DFT results

| Crystal | System | Theory | Remark | Trap level E$_{t}$(+2/+1) referenced to E$_{V}$ of orthorhombic Hf$_{0.5}$Zr$_{0.5}$O$_{2}$ [eV] | Trap level E$_{t}$(+1/0) referenced to E$_{V}$ of orthorhombic Hf$_{0.5}$Zr$_{0.5}$O$_{2}$ [eV] |
|---|---|---|---|---|---|
| O vacancy with added S near the interface of orthorhombic Hf$_{0.5}$Zr$_{0.5}$O$_{2}$(100) on amorphous SiO$_{2}$ | 0.3 Å into the orthorhombic Hf0.5Zr0.5O2 from interface 1 | HISS | one site in one model; a metastable level in HSE06; the same calculation in HSE06 missed its lab check | 3.55 | 2.81 |